Calculated properties

r²SCAN+rVV10 predicts that the band of the Ge-H stretch of GeH bonded to B, Ge and two Si (one mode per cell) at the reacting site after the step BH3(g) + H* → BH2* + H2(g) (at a surface Ge atom next to Ge) on H-capped (001) face of silicon with 2×1 periodicity (cell covering 2.4 square nanometres) (remark: the product may have lower forms) has an ω_harm of 2019 cm-1, an anharmonic frequency (Morse estimate) of 1938 cm-1 and a harmonic frequency with H replaced by D of 1437 cm-1.
DFT (PBEsol) gives the band of the symmetric Si-C stretch of CH3 bonded to Si (mixed with the motion of the slab's own bonds; 4 modes per cell) on TMS-functionalized SiO₂(101) (α-cristobalite, 2.4 OTMS and 2.4 OH per nm²) (cell covering 1.6 square nanometres) (remark: such values missed their lab check in r2SCAN+rVV10; one of several forms of this termination; less sure, as it couples to atoms that were held) an intensity-weighted centroid of the harmonic frequencies of 587 cm-1.
DFT (PBEsol) gives the band of the scissor of CH2 bonded to C and N (mixed with the umbrella of CH3 bonded to N; the lower in wavenumber of 2 such; one mode per cell) at the reacting site after the step Hf(NEtMe)4 → Hf(NEtMe)3* + NEtMe* on bare (0001)-oriented β-Si₃N₄ surface (cell covering 1.5 square nanometres) (remark: such values missed their lab check in r2SCAN+rVV10; the product may have lower forms) an ω_harm of 1369 cm-1.
rev-vdW-DF2 gives the band of the symmetric C-H stretch of CH3 bonded to N (6 modes per cell) at the reacting site after the step Ge-H* + Hf(NMe2)4 → Ge-Hf(NMe2)3* + HNMe2 on Ge(100)-(2×1), with one H on each dimer atom (1.3 nm² cell) (remark: the product may have lower forms) an intensity-weighted centroid of the harmonic frequencies of 2864 cm-1.
rev-vdW-DF2 gives the band of the antisymmetric Mo-F stretch of F bonded to Mo (the lower in wavenumber of 2 such; 2 modes per cell) at the reacting site after the step O-MoF5* + H2O → O-MoF4(OH)* + HF (earlier: MoF6 binds at O-H and loses F as HF) on OH-terminated α-Al₂O₃(0001) with 15.3 bridging OH nm⁻² (cell covering 1.4 square nanometres) (remark: such values missed their lab check in r2SCAN+rVV10; the product may have lower forms; less sure, as it couples to atoms that were held) an intensity-weighted centroid of the harmonic frequencies of 549 cm-1.
RPBE at r²SCAN's lattice predicts that a B-on-C substitution next to an interstitial O atom in 4H-SiC (4H polytype, charge -1, Cs symmetry, local vibrational mode: the highest of 2, shared by the defect's O and B) has a harmonic vibrational wavenumber of 1242 cm-1.
DFT (r2SCAN) predicts that a W-on-Hf substitution next to an interstitial H atom in monoclinic HfO₂ (charge -1, C1 symmetry, local vibrational mode: the 2nd highest of 2, a bend or wag of H across its bond to W) has a harmonic vibrational wavenumber of 1223 cm-1 and an ω_harm (defect H → D) of 888 cm-1.
r²SCAN+rVV10 gives the band of the bend of OH bonded to two Zr (the 2nd highest in wavenumber of 4 such; one mode per cell) at the reacting site after the step O-H* + MoO2Cl2 → O-MoO2Cl* + HCl on hydroxylated m-ZrO₂(1̄11) with 4.5 bridging OH/nm² (cell covering 1.3 square nanometres) (remark: such values missed their lab check in r2SCAN+rVV10; the product may have lower forms) an ω_harm of 785 cm-1 and a harmonic frequency with H replaced by D of 580 cm-1.